Calculated properties

compound & case & theory & remark & desorption energy of the etch product [eV] \\
\hline
bare rutile SnO2(110) & reaction Sn(CF3COO)4* + 4 H* (on O) → Sn vacancy holding 4 H + Sn(CF3COO)4(g) at a top Sn atom (originally bonded to 5 O), 1.29 nm² cell & rev-vdW-DF2//r2SCAN+rVV10 & not checked against measurements; a state may be metastable; crowded by its periodic images; sensitive to the slab's thickness & 3.22 \\
chlorinated monoclinic HfO2(-111), with 9.2 Cl per nm² & reaction Hf(OH)2* + 2 Cl* → Hf vacancy + HfCl2(OH)2(g) at a top Hf atom (originally bonded to 4 O and 3 Cl), 1.31 nm² cell & r2SCAN+rVV10 & not checked against measurements; a state may be metastable; includes the strain of a crowded layer; may include a rearrangement of the surface & 3.38 \\
β-ZrF₄(100) carrying one extra ZrF₄ formula unit & reaction ZrI3* + F* → ZrFI3(g) at the added Zr atom (originally bonded to 6 F), A = 1.54 nm² per surface cell & HSE06-D3(BJ)//r2SCAN+rVV10 & not checked against measurements & 1.70 \\
alpha-AlF₃ (011̄2), 6-fold coordinated site & reaction Al(NMe2)3* → Al vacancy + Al(NMe2)3(g) at a top Al atom (originally bonded to 6 F), A = 1.92 nm² per surface cell & RPBE//r2SCAN+rVV10 & not checked against measurements & 2.09 \\
β-PbF₂ (111) facet & reaction Pb(NH3)* + 2 F* → Pb vacancy + PbF2(NH3)(g) at a top Pb atom (originally bonded to 7 F), A = 1.35 nm² per surface cell & rev-vdW-DF2//r2SCAN+rVV10 & not checked against measurements; the vacancy's form may be peculiar to r2SCAN+rVV10 & 2.99 \\
LaF₃ (0001) & reaction La(OH)2* + F* → La vacancy + LaF(OH)2(g) at a top La atom (originally bonded to 9 F), A = 1.33 nm² per surface cell & HSE06-D3(BJ)//r2SCAN+rVV10 & not checked against measurements & 6.11 \\
SrF₂ (111) & reaction Sr(TMEDA)* + 2 F* → Sr vacancy + SrF2(TMEDA)(g) (TMEDA = tetramethylethylenediamine) at a top Sr atom (originally bonded to 7 F), A = 1.29 nm² per surface cell & RPBE//r2SCAN+rVV10 & not checked against measurements & 3.87 \\
NiCl2(10-14) & reaction Ni(acnac)2* → Ni vacancy + Ni(acnac)2(g) (acnac = 4-iminopent-2-en-2-olate) at a top Ni atom (originally bonded to 5 Cl), 1.44 nm² cell & HSE06-D3(BJ)//r2SCAN+rVV10 & not checked against measurements & 2.20 \\
GaF3(01-12) with one added GaF3 unit & reaction Ga(C2H5)3* → Ga(C2H5)3(g) at the added Ga atom (originally bonded to 6 F), 2.01 nm² cell & ωB97M-V//r2SCAN+rVV10 & not checked against measurements; a state may be metastable & 2.34 \\
F-covered bixbyite In₂O₃(111) with 3.4 F atoms per nm² & reaction In(en)* + 3 F* → In vacancy + InF3(en)(g) (en = ethylenediamine) at a top In atom (originally bonded to 3 O and 3 F), A = 1.78 nm² per surface cell & r2SCAN+rVV10 & not checked against measurements & 6.00 \\
ScF₃(100) (5-fold-coordinated site) & reaction Sc(CH3CN)2* + 3 F* → Sc vacancy + ScF3(CH3CN)2(g) at a top Sc atom (originally bonded to 5 F), A = 1.62 nm² per surface cell & rev-vdW-DF2//r2SCAN+rVV10 & not checked against measurements; a state may be metastable; includes a rearrangement of the surface; the vacancy's form may be peculiar to r2SCAN+rVV10 & 4.92 \\
CdF₂ (111) & reaction Cd(HCOO)2* → Cd vacancy + Cd(HCOO)2(g) at a top Cd atom (originally bonded to 7 F), A = 1.50 nm² per surface cell & r2SCAN+rVV10 & not checked against measurements; a state may be metastable & 4.48 \\
MgF₂ (110) & reaction Mg(C2H5)* + F* → Mg vacancy + MgF(C2H5)(g) at a top Mg atom (originally bonded to 5 F), A = 1.58 nm² per surface cell & RPBE//r2SCAN+rVV10 & not checked against measurements & 2.57 \\
HfF₄ (1̄11) & reaction Hf(C2H5)* + 3 F* → Hf vacancy + HfF3(C2H5)(g) at a top Hf atom (originally bonded to 6 F), A = 1.78 nm² per surface cell & rev-vdW-DF2//r2SCAN+rVV10 & not checked against measurements & 2.27 \\
MgCl2(10-14) & reaction Mg(CNCH3)2* + 2 Cl* → Mg vacancy + MgCl2(CNCH3)2(g) at a top Mg atom (originally bonded to 5 Cl), 1.56 nm² cell & HSE06-D3(BJ)//r2SCAN+rVV10 & not checked against measurements; a state may be metastable & 2.97 \\
β-ZrF₄(100) carrying one extra ZrF₄ formula unit & reaction Zr(CH3COO)4* → Zr(CH3COO)4(g) at the added Zr atom (originally bonded to 6 F), A = 1.54 nm² per surface cell & r2SCAN+rVV10 & not checked against measurements; a state may be metastable & 3.80 \\